Simulation summary

formula  space group  system  theory  remark  γ_surf [J m⁻²]  measured
trigonal AlN₃ScY  P3m1  (112̄0) surface plane, 6.4 Å thick film  DFT-PBE  doubtful: it includes the strain energy of another functional's geometry  1.96  -
tetragonal bismuth oxytelluride (Bi₂O₂Te)  I4/mmm  (100) surface plane, 5.9 Å thick film  PET-MAD-S 1.6 (machine-learned potential)  -  0.75  -
orthorhombic hafnium germanate (HfGeO₄)  Cmmm  (100) surface plane, 6.5 Å thick film  DFT-PBEsol  -  0.83  -
tetragonal GeSiW  I4mm  (110) surface plane, 11.5 Å thick film  optB86b-vdW  doubtful: it includes the strain energy of another functional's geometry  2.30  -
hexagonal MoN₂Ti  P6̄m2  (112̄0) surface plane, 5.2 Å thick film  RPBE  -  1.33  -
ottemannite ditin trisulfide  -  (010) surface plane, 7.6 Å thick film  PET-OMat-S (machine-learned potential)  -  0.20  -
chalcopyrite magnesium silicon nitride  -  (110) surface plane, 4.9 Å thick film  DFT-PBE  -  2.02  -
rhombohedral C₂HfTa  R3̄m  (112̄0) surface plane, 9.7 Å thick film  DFT-PBE  -  3.46  -
monoclinic ordered Sc₀.₅In₀.₅N  C2/m  (010) surface plane, 6.5 Å thick film  SevenNet-l3i5 (machine-learned potential)  -  1.64  -
hcp titanium  -  (0001) surface plane, 20.4 Å thick film  optB88-vdW  doubtful: it includes the strain energy of another functional's geometry  2.13  Ti (P63/mmc): mean surface energy = 1.7 J/m²
NiAs-type chromium monoselenide  -  (101̄0) surface plane, 9.8 Å thick film  DFT-PBE  not the ground state  0.47  -
fluorite-type nickel disilicide  -  (111) surface plane, 15.6 Å thick film  DFT-PBEsol  -  1.23  -
Al4AsSb3  R3m  (11-20) surface, 4.3 Å film  DFT-PBEsol  -  0.53  -
rhombohedral CGe₃  R3m  (112̄0) surface plane, 3.7 Å thick film  DFT-r2SCAN  doubtful: it includes the strain energy of another functional's geometry  0.54  -
rhombohedral HgPbS₂  R3m  (112̄0) surface plane, 6.1 Å thick film  DFT-r2SCAN  -  0.26  -
InGa2PAs2  P3m1  (11-20) surface, 4.1 Å film  DFT-PBE  -  0.39  -